Compound & Symmetry & System & Method & Calculated smallest direct gap [eV] \\
\hline
Zn4SSe3 & P3m1 & at 1.5 GPa & DD-RSH-CAM & 3.154 \\